Simulation summary

double perovskite strontium aluminum tantalate, aluminum-site antimony, 1/4 substitution by DFT-PBEsol (remark: doubtful: it includes the strain energy of another functional's geometry) => energy of substitution 8.03 eV
magnesium carbodiimide (R-3m, no. 166), magnesium-site platinum, 1/16 substitution by DFT-r2SCAN => energy of substitution 5.64 eV
Ti3Ga2O (P4132, no. 213), gallium-site aluminum, 1/8 substitution by DFT-HSE06 => energy of substitution 0.04 eV
PbO2 (Pnma), Al substituting for Pb, 1 in 8 by DFT-r2SCAN => energy of substitution -2.78 eV
MnTe2 (P-3m1), Fe substituting for Mn, 1 in 9 by SCAN+rVV10 (remark: doubtful: it includes the strain energy of another functional's geometry) => energy of substitution 1.22 eV
TiWP2 (P-3m1, no. 164), tungsten-site zirconium, 1/9 substitution by PET-OMAD-S (machine-learned potential) => energy of substitution -1.56 eV
Y2HfO5 (C2/c, no. 15), hafnium-site tantalum, 1/4 substitution by DFT-PBEsol => energy of substitution 3.03 eV
TiMoMn4 (F-43m, no. 216), titanium-site niobium, 1/4 substitution by PET-OMat-S (machine-learned potential) => energy of substitution 0.37 eV
PdNiAu2Sn4 (P2/m, no. 10), tin-site aluminum (6-fold site), 1/16 substitution by BEEF-vdW (remark: doubtful: it includes the strain energy of another functional's geometry) => energy of substitution -0.14 eV
Sr2ZrAlO6 (I4/mmm, no. 139), oxygen-site nitrogen, 1/18 substitution by DFT-HSE06 => energy of substitution 4.83 eV
KNaPtTe2 (Cmc21, no. 36), tellurium-site antimony (7-fold site), 1/12 substitution by MACE-MPA-0 (machine-learned potential) => energy of substitution 0.95 eV
hexagonal germanium(IV) oxide, germanium-site bismuth, 1/9 substitution by DFT (LDA) (remark: doubtful: it includes the strain energy of another functional's geometry) => energy of substitution 4.42 eV
cubic palladium diselenide, palladium-site gallium, 1/8 substitution by SCAN+rVV10 (remark: doubtful: it includes the strain energy of another functional's geometry) => energy of substitution 0.33 eV
Pd4Ni2Ge2Si (Amm2, no. 38), palladium-site zinc (site 1 of 3), 1/16 substitution by r²SCAN+rVV10+SOC (remark: doubtful: it includes the strain energy of another functional's geometry) => energy of substitution 0.89 eV
NbMo3S4Se4 (Pmm2, no. 25), sulfur-site iodine (next to 3 Mo), 1/16 substitution by rVV10 => energy of substitution 0.95 eV
Zr3AlC2 MAX phase (P63/mmc, no. 194), zirconium-site hafnium (3-fold site), 1/24 substitution by PET-OMAD-S (machine-learned potential) => energy of substitution -0.05 eV